DFT (PBEsol) gives FrAgCuPo2 (I-4m2) an elastic stiffness constant C33 of 30.71 GPa, an elastic stiffness constant C44 of 7.45 GPa, a ν_VRH of 0.364, a longitudinal wave speed c_L in a polycrystal of 2.055 km s⁻¹, a shear sound speed (polycrystalline) of 0.949 km s⁻¹ and a Θ_D (elastic) of 100.3 K.